Crystal, System, Functional, Remark, In 3d XPS binding energy shift vs. the mean over In atoms in the defect-free film [eV]
a-In-Zn-O (cation ratio In:Zn = 2:1), "In atom (with a share of the trapped electrons; neighbours O at 2.08, 2.09 and 2.28 Å; nearest metal Zn at 2.60 Å; 2.93 Å from the defect) at interstitial H (charge -1; as a hydroxyl; nearest metals Zn at 2.4 Å, In at 2.8 Å, In at 2.9 Å, In at 3.0 Å and In at 3.1 Å)", r2SCAN ΔSCF, "not checked against measurements; a learned potential made the glass; metals trap two of the electrons, and in HSE06 such forms are almost never as stable as charge +1; without the cell's charged background, about 0.2 eV higher per unit of positive charge", -0.16
a-In-Zn-O (cation ratio In:Zn = 1:3), "In atom (with a share of the trapped electrons; neighbours O at 2.13, 2.20, 2.22 and 2.29 Å; nearest metal In at 2.85 Å; 2.49 Å from the defect) at interstitial H (charge -1; as a hydroxyl; nearest metals Zn at 2.5 Å, In at 2.5 Å, Zn at 2.6 Å, In at 2.7 Å and Zn at 2.7 Å)", HSE06 ΔSCF on r2SCAN geometries, "not checked against measurements; a learned potential made the glass; it may ionize in a larger cell; metals trap two of the electrons, and in HSE06 such forms are almost never as stable as charge +1; without the cell's charged background, about 0.2 eV higher per unit of positive charge", -0.55